First-principles data

Formula	Symmetry	Case	Method	Remark	Result
the transition state of the gas-phase ligand exchange Ta(CH3)3Cl2 + SiCl(CH3)3 → Ta(CH3)2Cl3 + Si(CH3)4	-	singlet path	ωB97X-D3(BJ)	-	forming Si–C bond length 2.40 Å; Si–C Mayer bond order (forming bond) 0.39
Si0.5Ge0.5(100)-(2×1), with one Cl on each dimer atom	-	etch step (*Si)SiCl3 + Cl(g) → *Si• + SiCl4(g) (Cl• breaking the last Si-Si back bond; once the site has reacted with 2 Cl2), at a site where one Si atom starts bonded to Cl at 2.05, Cl at 2.06, Cl at 2.06, Si at 2.46 Å, 1.22 nm² cell	HSE06-D3(BJ)//r²SCAN+rVV10 with a ωB97M-V cluster correction	not checked against measurements; includes the strain of a crowded layer; one random arrangement of the alloy; without the halogen atom's spin-orbit coupling	binding energy of the reactant on the surface before reaction (negative if bound) -0.28 eV
4H-SiC	P63mc	O on C's site next to Ti on Si's site, 4H polytype, charge -1, spin 1/2, on the hexagonal site of C and the quasi-cubic site of Si, about Cs symmetry, nucleus: O with 2 Si at 1.68 Å and 1 Ti at 2.04 Å, part of the defect, 2.04 Å from the atom with the most spin	PBEsol on HSE06 geometries	the sign means little, as η is near 1	e²qQ/h for ¹⁷O 5.96 MHz
polar orthorhombic (Pca21) HfO2 with Si on 3.12% of the cation sites and Ce on 3.12% of the cation sites	-	stress-free, one quasi-random Hf30SiCeO64 cell, uniform polarization reversal through the tetragonal structure	r2SCAN	the same calculation in r2SCAN+rVV10 missed its lab check; the tetragonal structure is distorted; real films switch at far lower fields	ideal coercive field from the steepest point of the switching energy profile, forward 11.7 MV/cm; intrinsic switching field from the maximum slope of the energy path, backward 11.1 MV/cm
aqueous-phase [Hg(C3H2O4)(OH)(H2O)]−	-	T-shaped, singlet, ligand bound by 1 carboxyl O; ligand, in any protonation state: malonate	ωB97M-V/SMD//B3LYP-D4 with no outer waters	-	Hg–O(carboxy) WBI 0.34; Hg–OH Wiberg bond index 0.48
monoclinic HfO2	P21/c	Nb on Hf's site next to Zr on Hf's site, charge 0, spin 1/2, about C1 symmetry, nucleus: Nb with 7 O at 2.00 to 2.26 Å, part of the defect and with the most spin	HSE06	-	site spin magnetisation (Voronoi-cell integration) 0.773 electrons; local s-channel spin population (PAW-sphere projection) 0.006 electrons; Np↑ − Np↓ in the atom's PAW sphere 0.007 electrons; d contribution to the site's PAW-sphere spin magnetisation 0.758 electrons
sapphire (Al2O3)	-	complex formed by a Ga substitutional on Al and a C substitutional on O, charge 0, spin 1, about C1 symmetry, nucleus: Al with 5 O at 1.85 to 1.99 Å and 1 C at 1.94 Å, 1.94 Å from the atom with the most spin	HSE06	the isotropic part lacks core polarization	isotropic ²⁷Al HFCC 8.95 MHz; ²⁷Al anisotropic hyperfine constant b (A∥ = a + 2b) 4.18 MHz
a-In–Ga–Zn–O with cation ratio In:Ga:Zn = 5:1:3	-	Zn atom (bonded to 4 O; 2.81 Å from the defect) at an O vacancy (charge +2; the missing O was bonded to 2 In and 2 Zn; nearest metals In at 2.1 Å, Zn at 2.4 Å, In at 2.6 Å, Zn at 2.8 Å and Zn at 2.8 Å)	LAK on r²SCAN geometries	such values missed their lab check; a learned potential made the glass; includes a lasting rearrangement of the glass	⁶⁷Zn quadrupole coupling constant (C_Q) 15.9 MHz
a-In–Ga–Zn–O with cation ratio In:Ga:Zn = 1:2:1	-	Ga atom (bonded to 4 O; 2.88 Å from the defect) at interstitial H (charge -1; as H on metal; nearest metals Ga at 1.6 Å, Ga at 2.7 Å, Ga at 2.9 Å, Zn at 3.2 Å and Zn at 3.4 Å)	r2SCAN	such values missed their lab check; a learned potential made the glass; usually not the lowest form at this charge	quadrupole interaction constant C_Q of the ⁷¹Ga nucleus 18.8 MHz; EFG asymmetry parameter η 0.19
α-cristobalite SiO2(101) surface with 4.9 single silanol groups per nm²	-	band of the C-H stretch of CH2 bonded to C and N (the 3rd highest in wavenumber of 3 such; 2 modes per cell) at the reacting site after the step O-H* + SiMe3(NC4H8) → O-SiMe2(NC4H8)* + CH4, supercell cross-section 1.6 nm²	r²SCAN+rVV10	the product may have lower forms	mean bond length ⟨r⟩ of the stretching bonds 1.101 Å; Cartesian interatomic force constant along the bond 27.6 eV/Å²
reaction Co(EtCp)2(g) + 4 chd(g) → Co(s) + 19/3 C6H6(g) + 6 H2(g)	-	chd: 1,3-cyclohexadiene	ωB97M(2) with measured sublimation enthalpies	the same calculation in ωB97M-V missed its lab check	heat of reaction at 298 K (ΔH) 0.52 eV
a-In–Ga–Zn–O with cation ratio In:Ga:Zn = 1:1:4	-	Zn atom (bonded to 4 O; 3.74 Å from the defect) at an O vacancy holding one H (charge -1; as H on metal; the missing O was bonded to 1 In, 1 Ga and 2 Zn; nearest metals Ga at 1.9 Å, Zn at 2.1 Å, In at 2.4 Å, Zn at 2.6 Å and In at 3.3 Å)	LAK on r²SCAN geometries	such values missed their lab check; a learned potential made the glass; it may ionize in a larger cell; metals trap two of the electrons, and in HSE06 such forms are almost never as stable as charge +1	⁶⁷Zn quadrupole coupling constant (C_Q) 16.2 MHz